Task: estimate the r²SCAN result for BaLa2TiN4 [Cmcm, No. 63].
Answer: distance to the next valence band 0.00 eV

Q: What does r²SCAN give for TiNi6Ga [P4/mmm]?
A: The mean Bader charge (Ti) is 1.46 e, the mean Bader charge (Ni) is -0.32 e and the mean Bader charge (Ga) is 0.45 e.

Q: What does r2SCAN+rVV10 give for RbCuHfSe3 [P21/m, No. 11]?
A: The formation energy is -1.29 eV/atom.

Q: What does r²SCAN give for ScNi3B2 [Imma, No. 74]?
A: The bulk modulus is 220 GPa.

Task: estimate the r2SCAN+U result for Zn3Fe4Mo6O24 [P-1, No. 2].
Answer: bulk modulus 56 GPa

Task: estimate the r²SCAN result for K2Bi(CO3)(PO4) [P21/m].
Answer: nearest neighbours (C–O) 1.24 Å, nearest neighbours (P–O) 1.52 Å, nearest neighbours (Bi–O) 2.24 Å and nearest neighbours (K–O) 2.63 Å

Q: What does r2SCAN+rVV10 give for Tb4OsBr4 [C2/c]?
A: The electron mass (at 6° from the normal to the ab plane) is 1.5 m_e, the electron mass (at 6° from a) is 3.5 m_e and the electron mass (along b) is 5.9 m_e.

Q: What does r2SCAN+U give for GdNiB5O10 [P21/c, No. 14]?
A: The shear modulus is 82.3 GPa, the Young's modulus is 212 GPa, the Poisson ratio is 0.29, the density is 4.69 g/cm³, the hydrostatic bulk modulus is 164 GPa and the universal anisotropy index is 0.57.

Task: estimate the r2SCAN+rVV10 result for Ge3SbSe6 [P21/m, No. 11].
Answer: nearest neighbours (Ge–Se) 2.49 Å and nearest neighbours (Sb–Se) 2.64 Å

Task: estimate the r²SCAN result for the 119Sn Mössbauer spectrum of Hf2Sn [Pnma, No. 62].
Answer: isomer shift against CaSnO3 or SnO2 (Sn) 1.57 mm/s, quadrupole splitting (Sn) -0.60 mm/s, field gradient Vzz (Sn) 7.06 ×10²¹ V/m² and field gradient's asymmetry (Sn) 0.42

Q: What does r²SCAN give for TlCaRhF6 [Imma, No. 74]?
A: The field gradient Vzz (Rh) is 4.80 ×10²¹ V/m² and the field gradient's asymmetry (Rh) is 0.04.

Task: estimate the r2SCAN+rVV10 shifted to the HSE06 gap result for C13H12Cl3N3Zn [P-1, No. 2].
Answer: calculated onset above band gap 0.01 eV, onset of direct absorption at 10 per μm 2.61 eV, direct absorption at 589 nm 0.00 per μm and efficiency of an ideal solar cell 0.5 μm thick by direct absorption 12.9 %

Task: estimate the r²SCAN result for SrSF [Cmce, No. 64].
Answer: elastic constant (C44) 49.3 GPa, elastic constant (C55) 25.4 GPa and elastic constant (C66) 24.2 GPa

Task: estimate the r²SCAN result for Ta3Al2 [P4132, No. 213] (remark: metallic, and in good metals electrons carry most of the heat).
Answer: bulk over shear modulus 1.70, longitudinal sound speed 5.26 km/s, transverse sound speed 3.02 km/s, mean sound speed 3.35 km/s, Debye temperature 390 K and minimum lattice thermal conductivity 0.96 W/(m K)

Q: What does r2SCAN+rVV10 give for Rb2USe3S [Immm]?
A: The states at Fermi level with spin-orbit coupling is 0.06 per eV per atom.

Task: estimate the HSE06 result for Ba6RhAs2Br3 [C2/m, No. 12].
Answer: calculated least direct gap 2.01 eV and calculated band gap with spin-orbit coupling 1.99 eV

Q: What does r2SCAN+rVV10 give for Gd2PtBr2 [R-3m, No. 166]?
A: The nearest neighbours (Gd–Pt) is 2.86 Å and the nearest neighbours (Gd–Br) is 2.97 Å.

Task: estimate the r²SCAN result for HfPd4Au4 [I4/mmm, No. 139] (remark: metallic, and in good metals electrons carry most of the heat).
Answer: bulk over shear modulus 3.21, longitudinal sound speed 3.92 km/s, transverse sound speed 1.84 km/s, mean sound speed 2.07 km/s, Debye temperature 242 K and minimum lattice thermal conductivity 0.65 W/(m K)

Task: estimate the r2SCAN+rVV10 result for C15H13ClN4O2 [P-1, No. 2].
Answer: nearest neighbours (H–O) 0.98 Å, nearest neighbours (H–N) 1.02 Å, nearest neighbours (C–H) 1.08 Å, nearest neighbours (C–N) 1.16 Å, nearest neighbours (C–O) 1.24 Å and nearest neighbours (C–C) 1.38 Å

Task: estimate the r2SCAN+rVV10 result for BiPd2F8 [C2/m, No. 12].
Answer: states at Fermi level with spin-orbit coupling 0.11 per eV per atom

Q: What does r²SCAN give for YFeBC [P4/nmm, No. 129]?
A: The permittivity at 633 nm (ε1) is 4.6 and the permittivity at 633 nm (ε2) is 15.

Task: estimate the r²SCAN result for Ni6Zn5In [Immm, No. 71].
Answer: reflectance (450 nm) 39 %, reflectance (550 nm) 54 %, reflectance (633 nm) 63 % and reflectance (650 nm) 64 %

Task: estimate the r²SCAN result for ε-Cu3Sn [Cmcm, No. 63].
Answer: absorption of a small sphere in water (400 to 700 nm) 14 μm²/μm³ and absorption of a small sphere in water (700 to 1350 nm) 5.9 μm²/μm³

Q: What does r²SCAN give for La2TiRh3Ge4 [P-4m2, No. 115]?
A: The formation energy is -0.87 eV/atom.